1. gaseous SnMe3(SiH3), name: trimethyl(silyl)tin: ωB97M-V//ωB97X-D3(BJ) (remark: the ion is at best metastable) excess-electron orbital weight outside the occupied free-atom shells (relaxed anion) 6 %, RMS radius of the excess-electron orbital in the relaxed anion 2.6 angstrom
2. gaseous GaMe2(NHtBu), name: (tert-butylamido)dimethylgallium: ωB97M-V//ωB97X-D3(BJ) (remark: the ion is at best metastable) excess-electron orbital weight outside the occupied free-atom shells (relaxed anion) 15 %, RMS radius of the excess-electron orbital in the relaxed anion 2.5 angstrom